DFT results

trigonal Sb₄AsTe₇ (P-3m1)
functional: r2SCAN+rVV10
γ (most stable face and termination): 0.08 J m-2

trigonal Fe₂Co₃Ge (P-3m1)
functional: r2SCAN
γ (most stable face and termination): 1.54 J m-2
work function of the most stable termination of the lowest-energy surface: 4.56 eV

orthorhombic AgSn₄ (Ccce)
functional: r2SCAN
γ (most stable face and termination): 0.43 J m-2
work function of the most stable termination of the lowest-energy surface: 4.09 eV

Ba12PtAu6 (R-3)
functional: r2SCAN+rVV10
γ (most stable face and termination): 0.36 J m-2
work function of the most stable termination of the lowest-energy surface: 2.35 eV

Nb3AsTe3 (P63/m)
functional: r2SCAN+rVV10
γ (most stable face and termination): 0.53 J m-2
work function of the most stable termination of the lowest-energy surface: 5.07 eV

orthorhombic Sc₂Pt₃Si₂ (Pbam)
functional: r2SCAN
γ (most stable face and termination): 1.71 J m-2

rhombohedral La₄SeS₂ (R-3m)
functional: r2SCAN
γ (most stable face and termination): 0.65 J m-2
work function of the most stable termination of the lowest-energy surface: 3.29 eV

rhombohedral Sc₂CO (R-3m)
functional: PBEsol
γ (most stable face and termination): 1.29 J m-2
work function of the most stable termination of the lowest-energy surface: 3.33 eV

cubic U₃Pt₃Sb₄ (I-43d)
functional: r2SCAN
γ (most stable face and termination): 0.97 J m-2
work function of the most stable termination of the lowest-energy surface: 4.21 eV

anti-CdCl2-type yttrium hypocarbide
functional: r2SCAN+rVV10
γ (most stable face and termination): 0.99 J m-2
work function of the most stable termination of the lowest-energy surface: 4.00 eV

C15 ZrFe2 (Fd-3m)
functional: r2SCAN
γ (most stable face and termination): 2.14 J m-2
work function of the most stable termination of the lowest-energy surface: 3.68 eV

orthorhombic Y₂GaAs (Cmcm)
functional: r2SCAN
γ (most stable face and termination): 0.81 J m-2
work function of the most stable termination of the lowest-energy surface: 3.52 eV

trigonal BaLaPd₂Sb₂ (P-3m1)
functional: r2SCAN
γ (most stable face and termination): 0.65 J m-2
work function of the most stable termination of the lowest-energy surface: 3.07 eV

cubic TaMo₃ (Fm-3m)
functional: r2SCAN
γ (most stable face and termination): 3.02 J m-2
work function of the most stable termination of the lowest-energy surface: 4.53 eV

orthorhombic YMn₂GeC (Cmcm)
functional: r2SCAN
γ (most stable face and termination): 1.36 J m-2

monoclinic Mn₃Al₂Ge (C2/m)
functional: r2SCAN
γ (most stable face and termination): 0.99 J m-2
work function of the most stable termination of the lowest-energy surface: 4.29 eV

zinc-blende GaSb (F-43m)
functional: r2SCAN+rVV10
γ (most stable face and termination): 0.69 J m-2

orthorhombic Pd₄PbGeAs₂ (Imm2)
functional: r2SCAN+rVV10
γ (most stable face and termination): 0.96 J m-2
work function of the most stable termination of the lowest-energy surface: 4.22 eV

cubic Zr₄Ir₂N (Fd-3m)
functional: r2SCAN
γ (most stable face and termination): 1.57 J m-2
work function of the most stable termination of the lowest-energy surface: 2.86 eV

Au2CdBi (P4/mmm)
functional: r2SCAN
γ (most stable face and termination): 0.27 J m-2
work function of the most stable termination of the lowest-energy surface: 3.93 eV

ScMo (P4/nmm)
functional: r2SCAN
γ (most stable face and termination): 0.82 J m-2
work function of the most stable termination of the lowest-energy surface: 2.91 eV

orthorhombic Y₃ZnGa₂ (Cmcm)
functional: r2SCAN
γ (most stable face and termination): 0.87 J m-2
work function of the most stable termination of the lowest-energy surface: 2.96 eV

orthorhombic BaCe₂O₄ (Pnma)
functional: r2SCAN
γ (most stable face and termination): 0.67 J m-2
work function of the most stable termination of the lowest-energy surface: 2.72 eV

monoclinic Ce₃Rh₇Sb₄ (C2/m)
functional: r2SCAN
γ (most stable face and termination): 0.80 J m-2

monoclinic yttrium monocarbide (C2/m)
functional: r2SCAN
γ (most stable face and termination): 0.75 J m-2
work function of the most stable termination of the lowest-energy surface: 3.57 eV

cubic Hf₂TcIr (Fm-3m)
functional: r2SCAN
γ (most stable face and termination): 2.23 J m-2
work function of the most stable termination of the lowest-energy surface: 4.45 eV

orthorhombic Mn₅Pd (Cmmm)
functional: r2SCAN
γ (most stable face and termination): 1.53 J m-2
work function of the most stable termination of the lowest-energy surface: 3.87 eV

hexagonal ScNiSn (P-62m)
functional: r2SCAN
γ (most stable face and termination): 1.03 J m-2

rhombohedral Sc₄Te₂Se (R-3m)
functional: r2SCAN
γ (most stable face and termination): 0.36 J m-2
work function of the most stable termination of the lowest-energy surface: 3.39 eV

hexagonal Sc₃GeN₂ (P6₃/mmc)
functional: r2SCAN
γ (most stable face and termination): 1.38 J m-2
work function of the most stable termination of the lowest-energy surface: 2.94 eV

tetragonal La₂Ir₂Sn (P4/mbm)
functional: r2SCAN+rVV10
γ (most stable face and termination): 0.73 J m-2
work function of the most stable termination of the lowest-energy surface: 2.47 eV

trigonal UZr₂N₃ (P-3m1)
functional: r2SCAN
γ (most stable face and termination): 1.58 J m-2
work function of the most stable termination of the lowest-energy surface: 2.25 eV